First-principles data

According to RPBE//rev-vdW-DF2, the reaction Mo(N(CH3)2)4* → Mo(CH3NCH2)(N(CH3)2)3* + H* on Mo(110) precovered with 1.7 N(CH3)2 per nm² (1.75 nm² cell) has a saddle-point energy with respect to the gaseous reactant of 0.73 eV and a ΔE_TS relative to the clean surface (gas-phase reference for both) of 0.99 eV.
According to RPBE//rev-vdW-DF2, acac ligand detachment from Rh(acac)3* to give Rh(acac)2* + acac* on Rh(111) with Si preadsorbed at 10.2 × 10¹⁴ atoms/cm² (1.57 nm² cell, acac: acetylacetonate) (remark: the saddle is mainly another motion than the bond's breaking) has a saddle-point energy with respect to the gaseous reactant of 0.68 eV.
According to r2SCAN+rVV10//rev-vdW-DF2, the reaction Ru(C6H6)(chd)* → Ru(cyclo[CH2CHCHCHCHCH])(C6H6)* + H* on Ru(0001) precovered with 7.5 NH per nm² (1.59 nm² cell, chd: 1,3-cyclohexadiene) (remark: the same calculation in rev-vdW-DF2 missed its lab check on clean surfaces' barriers; any barrier to entering the layer is left out) has a saddle-point energy with respect to the gaseous reactant of -0.24 eV.